Calculated properties

Formula, Space group, System, Theory, Remark, Result
Pt3CoGeSi3, Pm, at 16 GPa, TPSS, -, calculated band gap 0.00 eV
SnSiO4, Pnc2, -, PBE0, -, calculated band gap 4.55 eV
VSnSe4, -, "sheet, +1% uniaxial strain along the shortest lattice vector", DFT (LDA), -, calculated band gap 0.00 eV
Ga3AlN3P, "P3m1, trigonal", -, MACE-MPA-0 (machine-learned potential), -, formation energy -0.55 eV/atom
Ba3ZrNb2O9, P-3m1, -, DFT-r2SCAN, -, volume 14.1 Å³/atom
LiLaVAs2, "Pmmm, orthorhombic", -, DFT-PBEsol, -, calculated band gap 0.00 eV
TaW3S4Se4, "P3m1, trigonal", "+3.6% shear, axes [1-100] and [11-20]", GFN1-xTB (tight binding), -, calculated band gap 0.00 eV
4H-ZnS, P63mc, started as P63mc, PW91, doubtful: it includes the strain energy of another functional's geometry, energy relative to the R3m (form 1) structure 0.40 meV/atom
ordered Mg0.5Hg0.5S, "R3m, rhombohedral", +1.5% equibiaxial strain in (0001), PET-MAD-S 1.6 (machine-learned potential), without LO-TO splitting, highest zone-center phonon 329 cm-1
AgFeOTe, "R3m, rhombohedral", -, PET-OMat-S (machine-learned potential), not the ground state, volume 21.0 Å³/atom
Ga2AlN2As, "P3m1, trigonal", +1.2% [11-20] uniaxial strain, DFT-PBE, -, "density of states within about 0.2 eV of the Fermi level 0.144 states/eV per atom; energy relative to the unstrained cell 0.574 meV/atom; uniaxial stress, positive in tension 1.391 GPa"
alpha-Ti, P63/mmc, -, RPBE, -, lowest optical phonon at the zone centre (negative if imaginary) 137.0 cm⁻¹